PBE predicts that AgPtRu2 [P3m1] (biaxial ε∥ = -1.5%, (0001) plane) has a calculated electronic band gap of 0.00 eV.